hybrid DFT (HSE06) predicts that the V_Ge-In_Ge complex in Ge (in its lowest form at each charge) has a ΔE^f (q = -2, E_F = E_v, hydrostatic, ΔV/V_0 = -1.5%) of -106 meV, a ΔE^f (q = -2, E_F = E_v, hydrostatic, ΔV/V_0 = +1.5%) of 91 meV, a ΔE_f at -2% biaxial strain in the (001) plane, lowest-energy defect orientation, q = -2, E_F = E_VBM of -495 meV, a ΔE_f at +2% biaxial strain in the (001) plane, lowest-energy defect orientation, q = -2, E_F = E_VBM of -273 meV, a strain-induced shift in formation energy for the lowest-energy defect orientation, uniaxial stress along [110], -1% strain, q = -2, E_F = E_VBM of -259 meV and a strain-induced shift in formation energy for the lowest-energy defect orientation, uniaxial stress along [110], +1% strain, q = -2, E_F = E_VBM of -140 meV.
PBE0-D3(BJ)//ωB97X-D3(BJ) gives the gas-phase formation of BBr2Cl and BBrCl2 from BBr3 and BCl3 via ligand exchange (remark: not checked against measurements) a singlet TS enthalpy at 298 K with respect to the isolated reactants (step 2 of 2) of 50.8 kJ mol⁻¹.